Simulation summary

PBE+D3(BJ) predicts that BiSbS3 (Cm) has an effective mass of electrons of 0.23 m0.
PBE+rVV10L predicts that a sheet of orthorhombic ordered GeS0.5Se0.5 (Pmc2_1, orthorhombic) (4L) (remark: doubtful) has an effective mass of electrons of 0.41 m0.
GGA-PBEsol predicts that monoclinic HfZr2TiSO7 (C2, monoclinic) (remark: doubtful) has an effective mass of electrons of 0.91 m0.
SCAN predicts that a sheet of BiSbSeTe2 has an effective mass of electrons of 0.10 m0.
LDA gives rhombohedral ordered GaAl0.25In0.75O3 (R3, rhombohedral) an effective mass of electrons of 0.20 m0.
GGA-PBEsol gives HfSn3Si2Ge2O16 (Pmm2) an effective mass of electrons of 0.27 m0.
PW91 predicts that Mg4S2TeSe (Pm) has an effective mass of electrons of 0.23 m0.
LDA predicts that orthorhombic ordered Sc0.6In0.4N (Immm, orthorhombic) (remark: doubtful) has an effective mass of electrons of 0.46 m0.
r2SCAN+D3(BJ) gives a sheet of CdCl2 (R-3m) (1 layer) an effective mass of electrons of 0.47 m0.
GLLB-SC gives a sheet of beta-GaS (P63/mmc) (1 layer) an effective mass of electrons of 0.58 m0.
rev-vdW-DF2 predicts that monoclinic GeSb2SeTe3 (Cm, monoclinic) (remark: doubtful: the gap is so narrow that the bands may be inverted) has an effective mass of electrons of 0.13 m0.
GGA-PBEsol gives CdHgZn3S5 (R3m) an effective mass of electrons of 0.11 m0.
revPBE+D3(BJ) gives tetragonal ordered Mg0.8Zn0.2O (I4/mmm, tetragonal) an effective mass of electrons of 0.35 m0.
mBJ predicts that triclinic ZrGeSi2N4O2 (P1, triclinic) has an effective mass of electrons of 1.61 m0.
GGA-PBE predicts that monoclinic ordered Zn0.4Cd0.6S0.2Se0.4Te0.4 (Cm, monoclinic) has an effective mass of electrons of 0.07 m0.
GGA-PBE gives monoclinic ordered Cd0.75Zn0.25Se0.25S0.25Te0.5 (Cm, monoclinic) an effective mass of electrons of 0.06 m0.